HSE run on Ag8In [I4/mmm], (001) surface, 4.1 Å film (remark: doubtful: the k-mesh, or the interpolation on it, may be too coarse) finished: vacuum work function = 4.26 eV
GGA-PBEsol run on K2CuO2, (110) slab, ~11 Å thick, indexed on the ordered crystal's axes, outermost Cu replaced by Hg finished: electronic density of states near the Fermi level (within about 0.2 eV) = 0.490 states/eV per atom, spin polarisation in the vicinity of the Fermi level = -98.88 %, largest atomic spin magnetic moment = 0.384 μB
PET-OMat-S (machine-learned potential) run on trigonal Mn2Ga2Ge [P-3m1], neutral native Ge interstitial, 30-atom host supercell, chemical potentials taken from the elemental phases finished: E_f = 1.42 eV
r²SCAN run on monoclinic ordered Cd0.2Hg0.8S0.5Se0.5 [Cm], Sb dopant on a Se site (site 2 of 5), 20% Sb doping finished: lattice constant a = 31.50 angstrom, lattice parameter b = 4.247 angstrom, c lattice constant = 8.455 angstrom, average of the 4 shortest interatomic distances from the doping site = 2.760 angstrom, ΔV_atom/V_atom = 1.423 %
HISS run on monoclinic ZrSnTe4 [P2/m], 2D sheet, 1-layer-thick film (remark: doubtful) finished: electronic density of states near the Fermi level (within about 0.2 eV) = 0.174 states/eV per atom
r²SCAN run on orthorhombic SrCa5Zn6 [Cmmm], (010) slab, 7.8 Å thick finished: vacuum work function = 3.15 eV
GGA-PBEsol run on tetragonal ordered MgIn0.8Ga0.2 [P4/mmm], neutral Ga vacancy, supercell of 40 atoms finished: electronic density of states near the Fermi level (within about 0.4 eV) = 0.410 states/eV per atom
GGA-PBEsol run on ScZr2Bi [Cmcm] finished: electronic density of states near the Fermi level (within about 0.2 eV) = 0.927 states/eV per atom, shear modulus (VRH average) = 33.12 GPa, E_Hill = 87.60 GPa, Poisson's ratio (Voigt–Reuss–Hill average) = 0.323, longitudinal sound velocity vl (polycrystalline) = 4.048 km s⁻¹, isotropic aggregate VS = 2.071 km s⁻¹
GGA-PBEsol run on tetragonal ZrHfTa3Co [I4/mmm] finished: mass density = 13.81 g/cc, mean nearest-neighbor separation = 2.780 angstrom, lattice constant a = 4.530 angstrom, c lattice constant = 20.42 angstrom, average bond length from Hf to its 12 closest atoms = 2.909 angstrom, average bond length from Ta to its 12 closest atoms = 2.968 angstrom
MACE-MPA-0 (machine-learned potential) run on monoclinic RhCo4Pt3 [C2/m] finished: volume per atom = 13.5 Å^3/atom
r²SCAN run on tetragonal NaLiPo [P4/nmm], neutral Po vacancy, supercell of 24 atoms finished: average outward breathing displacement of the defect's nearest neighbours = -0.043 angstrom, greatest distance moved by any host atom = 0.224 angstrom
WC run on tetragonal MgZr2Rh [P4mm], (110) slab, 6.8 Å thick finished: vacuum work function = 3.46 eV